{"formula": "Co3PtTe8", "sg": "C2/m", "xc": "r2SCAN+rVV10", "volume per atom [Å³ per atom]": 23}
{"formula": "HfNbCr", "sg": "Imma", "xc": "r²SCAN", "mean Hf Bader volume [Å^3]": 16.7, "mean Nb Bader volume [Å^3]": 20.3, "mean Cr Bader volume [Å^3]": 16.8}
{"formula": "Sr2AgSn3", "sg": "Cm", "xc": "r²SCAN", "DOS(E_F) (with SOC) [per eV per atom]": 0.47}
{"formula": "C8H8Ag2N6O11Zn", "sg": "P-1", "xc": "r2SCAN+rVV10", "shear modulus G [GPa]": 11.5, "Young's modulus [GPa]": 31.3, "Poisson ratio (ν)": 0.36, "theoretical density [g cm⁻³]": 2.97, "bulk modulus (K) [GPa]": 30.5, "elastic anisotropy index Aᵁ": 3.4}
{"formula": "LaIr2GaSn", "sg": "P4/nmm", "xc": "r²SCAN", "formation energy from the elements [eV atom⁻¹]": -0.7}
{"formula": "OsCl3", "sg": "R-3m", "xc": "r2SCAN+rVV10", "atomisation energy per atom including spin-orbit effects [eV atom⁻¹]": 3.63}
{"formula": "NbCoAu", "sg": "Cmcm", "xc": "r²SCAN", "niobium 4d density of states at the Fermi energy per eV per niobium atom": 0.80, "cobalt 3d density of states at the Fermi energy per eV per cobalt atom": 0.44, "gold 5d density of states at the Fermi energy per eV per gold atom": 0.073}
{"formula": "V5Mo4Cr", "sg": "P4/mmm", "xc": "r²SCAN", "mean V Bader volume [Å^3]": 10.9, "mean Mo Bader volume [Å^3]": 17.8, "mean Cr Bader volume [Å^3]": 14.3}